First-principles data

HCHO(ads) → CH2(ads) + O(ads) on Ru(0001) at a C2H5 precoverage of 5.9 nm⁻², slab cell with a surface area of 1.02 nm²; optB88-vdW//rev-vdW-DF2 (remark: the same calculation in rev-vdW-DF2 missed its lab check on clean surfaces' barriers); activation barrier relative to the adsorbed reactant: 0.89 eV; change in transition-state energy from the clean surface, with both energies relative to the gas: 0.58 eV
the reaction BF* → B* + F* on Rh(100); r2SCAN+rVV10//rev-vdW-DF2 (remark: the same calculation in rev-vdW-DF2 missed its lab check); activation barrier relative to the adsorbed reactant: 1.66 eV
the reaction Ir(C2H4)2(acac)* → Ir(CH3C(O)CC(CH3)O)(C2H4)2* + H* on Ir(111) precovered with 7.4 Si per nm², 1.61 nm² cell, acac: acetylacetonate; RPBE//rev-vdW-DF2; activation barrier relative to the adsorbed reactant: 1.37 eV; saddle-point energy with respect to the gaseous reactant: 0.22 eV
dissociation of adsorbed PF3 into adsorbed PF2 and F on the Al/Ru-terminated RuAl(110) surface; optB88-vdW//rev-vdW-DF2 (remark: the same calculation in rev-vdW-DF2 missed its lab check); activation barrier relative to the adsorbed reactant: 0.59 eV; saddle-point energy with respect to the gaseous reactant: -1.43 eV